Simulation summary

NaCu2VS4 (P-42m, #111)
functional: TM
electron effective mass: 3.06 electron masses

ScInGaAlAs4 (Pm, #6), at 1 gigapascals
functional: r²SCAN
remark: doubtful
electron effective mass: 0.13 electron masses

C10H15N3O8 (P1, #1)
functional: TASK
remark: doubtful
electron effective mass: 8.01 electron masses

ordered Hg0.4Zn0.6S (R3m, #160)
functional: mBEEF
electron effective mass: 0.14 electron masses

BiOI, sheet
functional: LDA
electron effective mass: 0.17 electron masses

ScAg3As2O8 (C2/m, #12)
functional: PBEsol
electron effective mass: 0.36 electron masses

1T-hafnium(IV) sulfide (P-3m1, #164), uniaxial strain ∥ [0001]: -2%
functional: rev-vdW-DF2
electron effective mass: 0.57 electron masses

PbAu2SiSe4 (I222, #23)
functional: LAK
electron effective mass: 0.61 electron masses

Lu3Cu3SeS5 (P31m, #157), strained +1.5% in shear between [1-100] and [11-20]
functional: PBEsol
remark: doubtful
electron effective mass: 0.62 electron masses

Cs4Ag2PBi (Amm2, #38)
functional: WC
electron effective mass: 0.24 electron masses

SrBiFeTiO6 (R3)
functional: PBEsol
remark: not the ground state; doubtful
electron effective mass: 2.78 electron masses

CdB2O4 (I4/m), -3.6% uniaxial strain along [001]
functional: PBEsol
electron effective mass: 0.60 electron masses